Simulation summary

According to r²SCAN, a (112)-oriented surface of Tl₃B₃S₁₀ (P-1, no. 2) (terminated by 2 S, with 2 S and S beneath, from the bulk band edges) has an electron affinity of 3.47 eV.